{"compound": "Sr2In", "space_group": "#139", "method": "r2SCAN", "density [g/cm³]": 3.915, "mean distance to the nearest neighbour [Å]": 3.496, "lattice constant a [Å]": 4.089, "lattice constant c [Å]": 14.71, "mean distance from the Sr site to its 12 nearest neighbours [Å]": 3.977}
{"compound": "ScZrIr2", "space_group": "#123", "method": "r2SCAN", "density [g/cm³]": 12.56, "mean distance to the nearest neighbour [Å]": 2.820, "lattice constant a [Å]": 3.142, "lattice constant c [Å]": 6.975, "mean distance from the Ir site to its 8 nearest neighbours [Å]": 2.824}